Calculated properties

ZnAuRuV [F-43m] by EV93 => density of states N(E) averaged over approximately EF ± 0.2 eV 0.983 states/eV per atom, mean Fermi speed 2.389 10⁵ m/s, spin polarization around the Fermi energy 41.13 %, maximum local spin moment 1.460 Bohr magnetons
ZnIr2V [P4/mmm] by HSE03 => density of states N(E) averaged over approximately EF ± 0.2 eV 0.585 states/eV per atom, mean Fermi speed 5.642 10⁵ m/s